{"compound": "amorphous InGaZnO4 of low density (5.24 g/cm³)", "system": "O atom (bonded to 2 In and 1 Ga at 1.84 to 2.22 Å), defect-free, quenched sample 4", "method": "HSE06 on r2SCAN geometries", "remark": "such values missed their lab check; a learned potential made the glass", "NQCC C_Q for ¹⁷O [MHz]": 6.23}
{"compound": "gas-phase dissociative electron attachment e⁻ + Si(OMe)3(O2CH) → Si(OMe)3 + O2CH⁻", "method": "r2SCAN-D4//ωB97X-D3(BJ)", "remark": "not checked against measurements", "thermodynamic threshold energy at 0 K [eV]": 1.84}
{"compound": "reaction acac* + HI* → Hacac* + I* on Mo(110)", "system": "Hacac: acetylacetone (enol), acac: acetylacetonate", "method": "RPBE//rev-vdW-DF2", "activation energy Ea (reference: reactants adsorbed separately) [eV]": 0.18}
{"compound": "adsorbate-free W(100)", "system": "one impact of a neutral 25 eV He atom, incident along the normal, on a line that passes 1.41 Å from W at the top and 1.74 Å from W at the top, slab at 0 K, depths below the host's highest atom, negative above it", "method": "r2SCAN molecular dynamics", "remark": "one trajectory, not a mean", "potential energy gain after 0.4 fs [eV]": 0.05, "potential energy gain after 2.3 fs [eV]": 0.19, "potential energy gain after 4.1 fs [eV]": 0.55, "potential energy gain after 6 fs [eV]": 1.46, "potential energy gain after 8 fs [eV]": 4.03, "potential energy gain after 10.1 fs [eV]": 6.89}
{"compound": "OH-terminated α-cristobalite SiO₂(101) bearing 4.9 single Si–OH groups per square nanometer", "system": "Al atom (in C4H10AlO4; bonded to 2 O, and to 2 O of the surface) of the adsorbed product of the step O-AlMe(OiPr)* + O3 → O-Al(OiPr)(OOOMe)* (earlier: AlMe2(OiPr) monomer binds at O-H and loses Me as CH4), coverage 0.61 per nm²", "method": "PBEsol ΔSCF on r2SCAN+rVV10 geometries", "remark": "not checked against measurements; the product may have lower forms", "ΔBE(Al 2p3/2) vs. Al bonded to O and 2 C in AlMe2(OiPr) gas [eV]": 0.71}
{"compound": "gas-phase dissociative ionization e⁻ + Ir(acac)(C4H6) → Ir(C4H6) + acac⁺ (rearranged) + 2 e⁻", "system": "acac: acetylacetonato, ligand: butadiene", "method": "PBE0-D3(BJ)//ωB97X-D3(BJ)", "remark": "not checked against measurements", "thermodynamic threshold energy at 0 K [eV]": 13.50}
{"compound": "Ru(0001) (clean surface)", "system": "reaction SiH2(NEt2)2 → SiH(NEt2)2* + H* (SiH2(NEt2)2 = bis(diethylamino)silane) at a full inhibitor layer of aniline (bound by aniline → C6H6N* + ½ H2; 1.9 per nm²), less one molecule per cell,, 1.57 nm² cell, gas at 10 Pa", "method": "transition-state theory on rev-vdW-DF2//r2SCAN+rVV10", "remark": "not checked against measurements; from a constrained structure, not a true saddle; with estimated vibrations", "log10(r_net / s⁻¹) per site at 150 °C, competing reactions neglected": 4.3, "log10(r_net / s⁻¹) per site at 250 °C, competing reactions neglected": 4.2, "log10(r_net / s⁻¹) per site at 350 °C, competing reactions neglected": 4.2}
{"compound": "interstitial Ga in fluorinated silica glass (SiOF) containing 7% F", "system": "charge +2, Fermi level at mid-gap, mean over cells' lowest sites", "method": "PBEsol on r2SCAN geometries", "remark": "not checked against measurements; the glass is a bond-switching model", "solution energy relative to bulk Ga [eV]": 4.40, "solution energy with a gas-phase Ga atom as reference [eV]": 1.33}
{"compound": "substrate-free HfO₂ film 5 cation layers thick, cut parallel to the (1̄11) plane of the monoclinic P21/c crystal", "system": "with 4 × (O added as a peroxide) on each face per 44 Å² cell", "method": "r2SCAN on r2SCAN+rVV10 geometries", "remark": "not checked against measurements", "surface energy γ (mean of both faces, relative to the crystal and free O2 at 0 K) [J/m²]": 2.31, "E − E_ref (ref.: bulk monoclinic P21/c with isolated O₂ at 0 K) [meV per cation]": 627.8, "reaction energy per O added to the bare film as a peroxide from O₂ (negative if favourable) [eV]": 0.711, "absolute difference in E_vac between the top and bottom surfaces [eV]": 0.00}
{"compound": "AlIr", "space_group": "Pm3̄m, #221", "system": "P interstitial defect, most stable site, P next to 2 Al and 4 Ir, P taken from PH3 with release of H2", "method": "r2SCAN+rVV10 on rescaled r2SCAN geometries", "remark": "not checked against measurements; the real crystal is probably full of vacancies, unlike this ideal one; the small cell strains the interstitial, raising its energy", "energy of solution ΔE_sol (ZPE not included) [eV]": 6.89, "ΔE_sol (with r2SCAN ZPE correction) [eV]": 6.73}
{"compound": "IrAl(110)/wz-AlN(0001)/IrAl(110) stack in short circuit", "system": "8 cation planes thick, CsCl-type IrAl strained to fit the film, abrupt single-domain model", "method": "LDA on r2SCAN+rVV10 geometries", "remark": "the same calculation in HSE06 missed its lab check; the electrode is strained by up to 5.8%; sensitive to the k-mesh", "φBn at the interface where P points from the electrode into the film [eV]": 2.68, "electron injection barrier at the electrode to which the polarization points [eV]": 2.65, "hole SBH at the interface on the tail side of the polarization vector [eV]": 1.65, "hole barrier Φh at the interface with positive bound polarization charge [eV]": 1.67}
{"compound": "Si dangling bond back-bonded to three C atoms near the interface of SiO₂ on the polar faces of 4H-SiC (model 3)", "system": "0.6 Å into the 4H-SiC from interface 1, the Si face, (0001), of 4H-SiC against SiO2, total charge +1, reaction: Si-H + H on an anion → bare Si + H2", "method": "r2SCAN + harmonic transition-state theory", "remark": "one path at one site in one model; the reactants have a lower arrangement; only H's modes are counted; no tunnelling; the same calculation in HSE06 missed its lab check", "kH/kD for the forward reaction at 125 °C": 4.9, "kH/kD for the forward reaction at 400 °C": 2.7}
{"compound": "isolated Al adatom on an unsupported hBN monolayer", "method": "rev-vdW-DF2", "ground-state charge for electron chemical potential at midgap [e]": 0.00}
{"compound": "Si(100)-(2×1), with one H on each dimer atom, carrying the product of MoO2Br2 → MoOBr2(H)* + O* (with what it took from the surface in brackets)", "system": "H2 adsorbed, 1.18 nm² cell", "method": "HSE06-D3(BJ)//r2SCAN+rVV10", "remark": "not checked against measurements", "molecular adsorption energy, E(surface + molecule) − E(surface) − E(molecule) [eV]": -0.09}
{"compound": "HCl adsorbed on silicon-terminated CoSi₂(111) after deposition of 16.1 at./nm² of silicon", "system": "1.12 nm² cell", "method": "rev-vdW-DF2", "remark": "this method missed its lab check on clean surfaces", "adsorption energy E_ads (negative = bound) [eV]": -0.20, "adsorption energy difference from the bare surface (positive if weaker) [eV]": 0.02}
{"compound": "gaseous GaH3(AsH3)", "method": "PBE0-D3(BJ)", "molecular dipole [D]": 3.24, "E(HOMO) [eV]": -7.99, "calculated HOMO–LUMO gap [eV]": 7.12, "ZPE [kJ/mol]": 115.8, "S°(298 K) [J/(mol K)]": 322, "harmonic wavenumber of the strongest infrared band [cm-1]": 1949}